tetragonal Ta₂S₈I in I422 / r2SCAN+rVV10 / reflectance (450 nm): 37 % / reflectance (550 nm): 31 % / reflectance (633 nm): 26 % / reflectance (650 nm): 26 %
tetragonal La₂FeAgN in P4/mmm / r2SCAN / nearest neighbours (Fe–N): 1.85 Å / nearest neighbours (La–N): 2.67 Å / nearest neighbours (La–Ag): 3.25 Å